Simulation summary

We ran vdW-DF3-opt1 on LaYAl2 (P4/mmm) and found that its density of states within about 0.2 eV of the Fermi level is 0.448 states/eV per atom and its mean Fermi velocity is 4.544 10⁵ m/s.
We ran LDA on a neutral sulfur vacancy (site 3 of 3) in SbS (P-3m1) (S-rich limit, 36-atom supercell) (remark: doubtful: it includes the strain energy of another functional's geometry) and found that its formation energy is 1.7 eV.
When a neutral native sulfur interstitial in PVS4 (P-1) (supercell of 36 atoms) is calculated with vdW-DF, the density of states within about 0.4 eV of the Fermi level is 0.332 states/eV per atom, the net spin moment of the cell is 0.053 μB and the largest spin moment on one atom is 1.380 μB.
We ran r²SCAN+D3(BJ) on the (11-20) facet of Zr4GeC2S (P-6m2) (d_slab = 8.4 Å) and found that its work function is 3.2 eV.
We ran PBEsol on Cu2ZnSnSeTe3 (Cm) and found that its formation energy is -0.2 eV/atom.
We ran MEAM (force field) on FeCo2Ni2 (R-3m) and found that its elastic constant C44 is 67.29 GPa, its Poisson's ratio (Hill average) is 0.321, its longitudinal speed of sound in a polycrystal is 5.923 km/s, its transverse speed of sound in a polycrystal is 3.039 km/s and its elastic Debye temperature is 453.1 K.
We ran PET-MAD-S 1.6 (machine-learned potential) on the (0 0 1) facet of NbSi (P213) (d_slab = 5.0 Å) and found that its surface energy is 2.0 J/m2.
When a neutral Ni-on-In antisite (9-fold site) in La3NiIn5 (P31m) (27-atom cell, from the pure elements) is calculated with rVV10 (remark: doubtful: it includes the strain energy of another functional's geometry), the formation energy is 0.2 eV.
When the (11-20) facet of K4MgCdSn2 (P-6m2) (d_slab = 5.2 Å) is calculated with HSE06, the calculated band gap is 0.7 eV.
When the (1 0 0) facet of MgLa2Y (I-4m2) (d_slab = 12.3 Å) is calculated with HSE06 (remark: doubtful: it includes the strain energy of another functional's geometry), the surface energy is 0.8 J/m2.
We ran PBEsol+DMFT on tin-site tantalum in manganese distannide (I4/mcm) (substituted fraction x = 1/16) and found that its largest lasting moment of a d shell in the paramagnet is 3.113 μB and its largest instantaneous moment of a d shell is 3.360 μB.
We ran PBEsol on a neutral Cd vacancy in Cd2SSe (I41/amd) (32-atom cell) and found that its density of states within about 0.4 eV of the Fermi level is 0.425 states/eV per atom.